DFT results

[PBEsol] InAuAs₂ (space group C2/m, No. 12) (remark: without LO-TO splitting): highest optical phonon frequency at Γ = 241 cm-1
[rev-vdW-DF2] Y₄SiSeS₂ (space group P2/m, No. 10): density of states within about 0.4 eV of the Fermi energy = 0.326 states/eV per atom
[r2SCAN] Sc4AsTe3 (space group Cmmm), P substituting for As, 1 in 4: density of states within about 0.4 eV of the Fermi energy = 0.564 states/eV per atom
[optB88-vdW] IrIn₂ (space group Fm3̄m, No. 225), Ir(In)⁰, 24-atom cell, Ir-rich (remark: doubtful: it includes the strain energy of another functional's geometry): E_form = 1.17 eV
[r2SCAN] NbRu3Ge2 (space group P4/mmm), (110) surface, 10.6 Å film: E_vac − E_F = 4.45 eV
[HSE06] Sn₂SSe₃ (space group P2/m, No. 10), two-dimensional structure, 1 layer (remark: doubtful): electron affinity = 5.13 eV
[PET-OMat-S (machine-learned potential)] Mg₂HfZrRh₄ (space group P4/mmm, No. 123), V(Mg)⁰ (site 1 of 2), 32-atom cell, from the pure elements: E_form = 2.44 eV
[PBEsol] HfZnGa₆ (space group P4/mmm, No. 123), V(Hf)⁰, 32-atom cell, from the pure elements: E_form = 1.94 eV
[r2SCAN+D3(BJ)] (110)-oriented Mg₂ZrTi surface (space group P4mm, No. 99), 6.3 Å film: calculated bandgap energy = 0.00 eV
[MS-B86bl] sinoite (disilicon dinitride oxide), Rh(Si), 1 in 12 (remark: doubtful: it includes the strain energy of another functional's geometry): ΔE_sub = 7.54 eV
[PBEsol] Pd₅Au₄Ag₂ (space group P1̄, No. 2): volume per atom = 15.7 Å^3/atom
[PET-OMat-S (machine-learned potential)] Hf₃GaN₂ (space group P6₃/mmc, No. 194), C(N), 1 in 16: ΔE_sub = 1.30 eV
[HSE06] Ta₈Pt (space group Fmmm, No. 69), W(Ta) (next to 8 Ta), 1 in 32 (remark: doubtful: it includes the strain energy of another functional's geometry): ΔE_sub = -0.19 eV
[r2SCAN+rVV10] lead palladium oxide (space group Imma, No. 74), Ag(Pd), 1 in 8: density of states within about 0.4 eV of the Fermi energy = 0.210 states/eV per atom
[HSEsol] BiSb₅SeTe₈ (space group Cm, No. 8), two-dimensional structure, 2 layers (remark: doubtful): electron affinity = 4.29 eV
[PET-OMat-S (machine-learned potential)] Au₁₂ZnCu₃ (space group Im3̄m, No. 229): G_VRH = 22.45 GPa, Young's modulus E in the Hill approximation = 63.80 GPa, Γ-point frequency of the computational cell's topmost phonon branch = 147.8 cm-1, formation energy referenced to the Pm3̄m phases of Au₃Cu and Au₃Zn = -1.936 meV/atom, VRH Poisson's ratio = 0.421, polycrystalline longitudinal sound velocity = 3.173 km s⁻¹
[r2SCAN] BaZrAs₂O₈ (space group C2/m, No. 12), Sr(Ba), 1 in 4: calculated largest energy gap near the Fermi level = 4.467 eV, calculated ε(lowest unoccupied) − ε(highest occupied) = 4.467 eV
[r2SCAN] (100)-oriented Cu₈Al surface (space group I4/mmm, No. 139), 7.6 Å film: nearest-neighbor distance averaged over all atoms = 2.474 Å, slab thickness between the outermost nuclei = 6.157 Å, shortest interatomic contact = 2.454 Å
[r2SCAN] MgZnSiO4 (space group C2/m), neutral Mg vacancy (site 1 of 2), 28-atom cell: net spin magnetic moment per cell = 2 μB, maximum atom-resolved spin moment = 0.208 μB
[HSE06] BaAu2GeTe4 (space group I222), (010) surface, 4.0 Å film: nearest-neighbor distance averaged over all atoms = 2.719 Å, slab thickness between the outermost nuclei = 2.961 Å, shortest interatomic contact = 2.597 Å
[optB86b-vdW] YCu₄ (space group I4/mmm, No. 139): density of states within about 0.2 eV of the Fermi energy = 0.441 states/eV per atom
[r2SCAN] RbTlCdSe₂ (space group C2/m, No. 12) (remark: doubtful: it includes the strain energy of another functional's geometry): ΔH_f = -0.87 eV/atom
[r2SCAN] Mn₂AuN (space group R3̄m, No. 166), V(Au)⁰, 28-atom cell: mean outward NN displacement Δr around the defect = -0.037 Å, displacement d_max of the most displaced host atom = 0.058 Å
[r2SCAN] VAu₄ (space group Fmmm, No. 69), Hᵢ⁰, 30-atom cell, V-rich: E_form = 0.91 eV